Simulation summary

When a C atom (bonded to 2 H, C and S) of intact adsorbed EtSH on bare GaN(10-10) (coverage 1.01 per nm²) is calculated with HSE06 ΔSCF on r2SCAN+rVV10 geometries (remark: its lab check passed, but had no case like this; at best metastable, as a reacted form is lower), the C 1s binding energy (referenced to the vacuum level of the adsorbate-free surface, calibrated to one measured line) is 291.17 eV.
When a C atom (bonded to 3 H and C; 2.8 Å above the adsorbate-free surface's top heavy atom) of intact adsorbed dicobalt hexacarbonyl tert-butylacetylene on clean Cu(111) (θ = 0.67 nm⁻²) is calculated with RPBE ΔSCF on r2SCAN+rVV10 geometries (remark: its lab check passed, but had no case like this; partly dissociated, with a bond stretched by over 18%), the C 1s BE (vs. E_F, one-point calibration to experiment) is 283.94 eV.
We ran PBEsol ΔSCF on r2SCAN+rVV10 geometries on a C atom (in a molecule with no bond to the surface; bonded to H, N and 2 C; one of 2 alike) of intact adsorbed SiH3(NiPr2) on OH-terminated amorphous Al2O3 (7.2 OH nm⁻²) (θ = 0.90 nm⁻²) (remark: its lab check passed, but had no case like this; one small patch, and a learned potential made the glass; the surface is metastable, as it has a lower form) and found that its C 1s binding energy (referenced to the vacuum level of the adsorbate-free surface, calibrated to one measured line) is 290.90 eV.
When a C atom (in C5H5Mg; bonded to H, 2 C and Mg; one of 3 alike) of the adsorbed product of the step N-H* + MgCp2 → N-Mg(C5H5)* + CpH on AlN(10-10) fully covered with Al-NH2 and N-H groups (one NH2 per top Al, one H per top N) (θ = 1.08 nm⁻²) is calculated with HSE06 ΔSCF on r2SCAN+rVV10 geometries (remark: its lab check passed, but had no case like this; the product may have lower forms), the C 1s binding energy (referenced to the vacuum level of the adsorbate-free surface, calibrated to one measured line) is 288.57 eV.
We ran HSE06 ΔSCF on r2SCAN+rVV10 geometries on a C atom (in a molecule with no bond to the surface; bonded to 4 C) of intact adsorbed dicobalt hexacarbonyl tert-butylacetylene on low-cristobalite SiO2 (101) facet terminated by single silanols at 4.9/nm² (θ = 0.61 nm⁻²) (remark: its lab check passed, but had no case like this) and found that its C 1s binding energy (referenced to the vacuum level of the adsorbate-free surface, calibrated to one measured line) is 290.72 eV.
When a C atom (in C6H18N3Sn; bonded to 3 H and N; one of 6 alike) of the adsorbed product of the step O-H* + Sn(NMe2)4 → O-Sn(NMe2)3* + HNMe2 on (-111) face of monoclinic-phase HfO2 hydroxylated to 2.3 terminal and 2.3 bridging OH nm⁻² with 2.3 coadsorbed H2O nm⁻² (θ = 0.76 nm⁻²) is calculated with r2SCAN ΔSCF on r2SCAN+rVV10 geometries (remark: its lab check passed, but had no case like this; the product may have lower forms), the C 1s binding energy (referenced to the vacuum level of the adsorbate-free surface, calibrated to one measured line) is 289.86 eV.
We ran RPBE ΔSCF on r2SCAN+rVV10 geometries on a C atom (bonded to 2 H, N and C; one of 2 alike) of intact adsorbed HNEt2 on (0001) face of ruthenium with 25% of its hcp hollows filled by oxygen in a 2×2 superstructure (θ = 0.99 nm⁻²) (remark: its lab check passed, but had no case like this) and found that its C 1s BE (vs. E_F, one-point calibration to experiment) is 285.46 eV.
When a C atom (in C2H5Zn; bonded to 3 H and C) of the adsorbed product of the step O-H* + ZnEt2 → O-ZnEt* + C2H6 on hydroxylated w-ZnO(10-10), 3.0 OH_t + 3.0 OH_b + 3.0 H2O per nm² (θ = 0.75 nm⁻²) is calculated with r2SCAN ΔSCF on r2SCAN+rVV10 geometries (remark: its lab check passed, but had no case like this; the product may have lower forms), the C 1s binding energy (referenced to the vacuum level of the adsorbate-free surface, calibrated to one measured line) is 289.40 eV.
When a C atom (in C8H20N2OTa; bonded to 2 H, N and C; one of 2 alike) of the adsorbed product of the step O-Ta(NtBu)(NEt2)2* + H2O → O-Ta(NtBu)(NEt2)(OH)* + HNEt2 (earlier: Ta(NtBu)(NEt2)3 binds at O-H and loses NEt2 as HNEt2) on hydroxyl-terminated hexagonal La2O3(0001) with a surface OH density of 10.0 nm⁻² (θ = 0.83 nm⁻²) is calculated with HSE06 ΔSCF on r2SCAN+rVV10 geometries (remark: its lab check passed, but had no case like this; one of several forms of this termination; the surface is metastable, as it has a lower form; the product may have lower forms; a little less sure, as it converged slowly), the C 1s binding energy (referenced to the vacuum level of the adsorbate-free surface, calibrated to one measured line) is 289.43 eV.
We ran r2SCAN ΔSCF on r2SCAN+rVV10 geometries on a C atom (in C8H18N2Ni; bonded to 2 N and C) of the adsorbed product of the step Si-H* + Ni(iPr-amd)2 → Si-Ni(iPr-amd)* + HiPr-amd (iPr-amd = N,N'-diisopropylacetamidinato) on Si(100)-(2×1) with the dangling bond of every dimer atom saturated by one H (θ = 0.85 nm⁻²) (remark: its lab check passed, but had no case like this; the product may have lower forms; less sure, as electrons probably drifted into a level that the hole pulls down) and found that its C 1s binding energy (referenced to the vacuum level of the adsorbate-free surface, calibrated to one measured line) is 291.17 eV.
When a C atom (bonded to 3 H and N; one of 4 alike) of intact adsorbed Zr(NEtMe)4 on bare NiSi(010), in the setting Pnma, whose b is the shortest axis (coverage 0.44 per nm²) is calculated with r2SCAN ΔSCF on r2SCAN+rVV10 geometries (remark: its lab check passed, but had no case like this; the thin slab distorts; the surface is metastable, as it has a lower form; partly dissociated, with a bond stretched by over 18%), the C 1s BE (vs. E_F, one-point calibration to experiment) is 285.31 eV.
When a C atom (in C4H10AlO; bonded to 3 H and Al) of the adsorbed product of the step AlMe2(OiPr) → AlMe(OiPr)* + Me* on clean W(110) (θ = 0.88 nm⁻²) is calculated with PBEsol ΔSCF on r2SCAN+rVV10 geometries (remark: its lab check passed, but had no case like this; the product may have lower forms; a charge-transfer final state, so the main line may lie higher), the C 1s BE (vs. E_F, one-point calibration to experiment) is 283.67 eV.
We ran PBEsol ΔSCF on r2SCAN+rVV10 geometries on a C atom (bonded to H and 2 C; one of 2 alike) of intact adsorbed CoCp2 on clean Co(0001) (θ = 1.19 nm⁻²) (remark: its lab check passed, but had no case like this; partly dissociated, with a bond stretched by over 18%; at best metastable, as a reacted form is lower) and found that its C 1s BE (vs. E_F, one-point calibration to experiment) is 284.09 eV.
When a C atom (in C5H5Mg; bonded to H, 2 C and Mg; one of 5 alike) of the adsorbed product of the step O-H* + MgCp2 → O-Mg(C5H5)* + CpH on hydroxylated β-Ga2O3(010) (5.8 terminal OH/nm², 5.8 bridging OH/nm²) (θ = 0.73 nm⁻²) is calculated with PBEsol ΔSCF on r2SCAN+rVV10 geometries (remark: its lab check passed, but had no case like this; the product may have lower forms), the C 1s binding energy (referenced to the vacuum level of the adsorbate-free surface, calibrated to one measured line) is 288.88 eV.
We ran r2SCAN ΔSCF on r2SCAN+rVV10 geometries on a C atom (in C3H9Si; bonded to 3 H and Si; one of 3 alike) of reacted SiHMe3 (split into C3H9Si (on Pd) and H (on Pd)) on clean Pd(111) (θ = 0.95 nm⁻²) (remark: its lab check passed, but had no case like this; other products may be lower) and found that its C 1s BE (vs. E_F, one-point calibration to experiment) is 283.17 eV.
When a C atom (in C5H12AlO; bonded to 2 H and Al, and to 3 Ta of the surface) of reacted AlMe2(OiPr) (split into C5H12AlO (on Ta) and H (on Ta)) on clean Ta(110) (θ = 0.81 nm⁻²) is calculated with r2SCAN ΔSCF on r2SCAN+rVV10 geometries (remark: its lab check passed, but had no case like this; other products may be lower), the C 1s BE (vs. E_F, one-point calibration to experiment) is 283.33 eV.
When a C atom (in C5H14NOSn; bonded to 3 H and N; one of 2 alike) of the adsorbed product of the step O-Sn(iPr)(NMe2)2* + H2O → O-Sn(iPr)(NMe2)(OH)* + HNMe2 (earlier: Sn(iPr)(NMe2)3 binds at O-H and loses NMe2 as HNMe2) on amorphous InGaZnO4 with 6.9 OH per nm² (coverage 0.86 per nm²) is calculated with PBEsol ΔSCF on r2SCAN+rVV10 geometries (remark: its lab check passed, but had no case like this; one small patch, and a learned potential made the glass; the surface is metastable, as it has a lower form; the product may have lower forms), the C 1s binding energy (referenced to the vacuum level of the adsorbate-free surface, calibrated to one measured line) is 290.39 eV.
We ran PBEsol ΔSCF on r2SCAN+rVV10 geometries on a C atom (in a molecule with no bond to the surface; bonded to H, N and 2 C; one of 2 alike) of intact adsorbed SiH3(NiPr2) on bare Rh(111) (coverage 1.01 per nm²) (remark: its lab check passed, but had no case like this; at best metastable, as a reacted form is lower) and found that its C 1s BE (vs. E_F, one-point calibration to experiment) is 284.98 eV.
When a C atom (in C7H9; bonded to 3 H and C) of the adsorbed product of the step Ru(EtCp)2 → Ru(EtCp)* + EtCp* on clean Ir(111) (θ = 0.98 nm⁻²) is calculated with r2SCAN ΔSCF on r2SCAN+rVV10 geometries (remark: its lab check passed, but had no case like this; the product may have lower forms), the C 1s BE (vs. E_F, one-point calibration to experiment) is 284.42 eV.
We ran PBEsol ΔSCF on r2SCAN+rVV10 geometries on a C atom (in C2H6N; bonded to 3 H and N; one of 4 alike) of the adsorbed product of the step Hf(NMe2)3* → Hf(NMe2)2* + NMe2* (earlier: Hf(NMe2)4 dissociates at its bond to NMe2) on bare, unpassivated (101) surface of the anatase polymorph of TiO2 (θ = 0.86 nm⁻²) (remark: its lab check passed, but had no case like this; the product may have lower forms) and found that its C 1s binding energy (referenced to the vacuum level of the adsorbate-free surface, calibrated to one measured line) is 290.53 eV.
When a C atom (in C2H6N; bonded to 3 H and N; one of 2 alike) of the adsorbed product of the step ZrCp(NMe2)3 → Zr(C5H5)(NMe2)2* + NMe2* on pristine p(2×2)-reconstructed Ge(100) with buckled dimers (θ = 0.78 nm⁻²) is calculated with r2SCAN ΔSCF on r2SCAN+rVV10 geometries (remark: its lab check passed, but had no case like this; the product may have lower forms), the C 1s binding energy (referenced to the vacuum level of the adsorbate-free surface, calibrated to one measured line) is 289.94 eV.
When a C atom (bonded to 3 H and C; one of 3 alike) of intact adsorbed tBuOH on clean Mo(110) (θ = 0.89 nm⁻²) is calculated with PBEsol ΔSCF on r2SCAN+rVV10 geometries (remark: its lab check passed, but had no case like this), the C 1s BE (vs. E_F, one-point calibration to experiment) is 284.85 eV.
When a C atom (bonded to 3 H and N; C-N 1.46 Å; one of 7 alike) of intact adsorbed Ti(NMe2)4 on bare monoclinic ZrO2(-111) (coverage 0.75 per nm²) is calculated with r2SCAN ΔSCF on r2SCAN+rVV10 geometries (remark: its lab check passed, but had no case like this), the C 1s binding energy (referenced to the vacuum level of the adsorbate-free surface, calibrated to one measured line) is 290.31 eV.
We ran r2SCAN ΔSCF on r2SCAN+rVV10 geometries on a C atom (bonded to 3 H and C; one of 2 alike) of intact adsorbed AlMe2(OiPr) on 4H-SiC(0001) surface with one OH bonded to each topmost Si atom (θ = 1.02 nm⁻²) (remark: its lab check passed, but had no case like this; an idealized termination) and found that its C 1s binding energy (referenced to the vacuum level of the adsorbate-free surface, calibrated to one measured line) is 289.46 eV, its ΔBE(C 1s) vs. the substrate peak is 1.81 eV, its initial-state term of ΔE_B(C 1s) relative to the substrate line is -0.27 eV and its final-state component of the C 1s CLS (referenced to the substrate line) is 2.08 eV.